Crystal, Symmetry, System, Theory, Result
In19AlSb4As16, "P1, triclinic", -, hybrid DFT (HSE06), average volume per atom 29.3 Å^3/atom
CdZn3In2Al2As4S4, "Cmm2, orthorhombic", -, DFT (r2SCAN), D_calc 4.57 g/cm^3; energy above the lowest-energy combination of other phases 44 meV/atom; crystal binding energy relative to isolated atoms 3.24 eV/atom
TiV2O7, C2/m, -, DFT (r2SCAN), average volume per atom 11.9 Å^3/atom
(10-10) Ba3Th3MoSb2 surface, "P-62m, hexagonal", -, DFT-PBEsol, surface energy γ 0.61 J/m2
GdYGaHf3N3, C2/m, (10-1) surface, DFT (r2SCAN), work function φ 3.84 eV
TaMo3Si8, "P4/mmm, tetragonal", -, DFT (r2SCAN), D_calc 7.03 g/cm^3; energy above the lowest-energy combination of other phases 37 meV/atom; crystal binding energy relative to isolated atoms 5.61 eV/atom; N(E_F) 0.26 per eV per atom
Na2ZnB2O5, "C2/c, monoclinic", -, DFT (r2SCAN), D_calc 3.10 g/cm^3; energy above the lowest-energy combination of other phases 40 meV/atom; crystal binding energy relative to isolated atoms 5.24 eV/atom
(11-20) Zr3Ir4 surface, "R-3, rhombohedral", -, DFT (r2SCAN), work function φ 4.27 eV
Rb2CaHfO4, "Pbcm, orthorhombic", -, G0W0 from r²SCAN, computed G0W0 band gap 6.48 eV
Na3La8CuNb4O24, P-1, (111) surface, DFT (r2SCAN), surface energy γ 0.90 J/m2
NbPt6V3Te3Se9S8, "P3, trigonal", -, DFT (r2SCAN), D_calc 6.63 g/cm^3; energy above the lowest-energy combination of other phases 35 meV/atom; crystal binding energy relative to isolated atoms 4.26 eV/atom; N(E_F) 0.10 per eV per atom
Ca4NiGe3, "C2/m, monoclinic", -, DFT (r2SCAN), net magnetization 0.00 Bohr magnetons per atom
(320) B2AsP surface, "Pna2_1, orthorhombic", -, r²SCAN+rVV10, surface energy γ 1.72 J/m2
Ta3Ni11Te2, "I4/mmm, tetragonal", -, DFT (r2SCAN), ΔH_f -0.30 eV/atom
Ta5C3N, "Cm, monoclinic", neutral Ta monovacancy (V_Ta), DFT (r2SCAN), energy to create a vacancy of the most electropositive constituent 2.77 eV; vacancy-induced change in total magnetic moment 0.00 Bohr magnetons
HfNbC2, "P6_3/mmc, hexagonal", dilute Cu impurity, DFT (r2SCAN), E_sol(Cu) 2.66 eV; enthalpy of dissolution per Cu atom at saturation 2.66 eV; volume change per Cu solute atom 9.2 Å3; enthalpy of solution at saturation relative to that from the pure element 0.00 eV